Crystal & Space group & Functional & Average volume per atom [A^3/atom] \\
\hline
Li2Mn3Te2O12 & R-3 & r2SCAN & 10.6 \\